Crystal & System & Theory & Remark & Vertical level above valence band of amorphous InGaZn4O7 (charge +1 to 0) [eV] & Relaxation energy after the vertical transition (charge +1 to 0) [eV] & Vertical level above valence band of amorphous InGaZn4O7 (charge 0 to +1) [eV] & Relaxation energy after the vertical transition (charge 0 to +1) [eV] & Mass-weighted displacement ΔQ between the charge states (+1/0) [amu^½ Å] \\
\hline
an O vacancy near the interface of amorphous HfO2 on amorphous InGaZn4O7 & 6.7 Å into the amorphous InGaZn4O7 from interface 1, at a site bonded to 2 Ga + 1 Zn & hybrid DFT (HSE06) & one site in one model; a metastable level; the glass itself may hold the carrier; this method missed its lab check; includes rebonding & 3.03 & 1.26 & 0.55 & 1.23 & 7.7 \\